Crystal; Symmetry; Case; Functional; Remark; Result
Mg2PdBi; P4/mmm; neutral Pd vacancy, 32-atom cell, from the pure elements; optB88-vdW; doubtful: it includes the strain energy of another functional's geometry; ΔEf 1.40 eV
silica; No. 9; Ag incorporated on the Si sublattice (AgSi) (site 2 of 2), 1/12 substitution; r2SCAN+D3(BJ); doubtful: the cell isn't fully relaxed; substitution energy E_sub 13.09 eV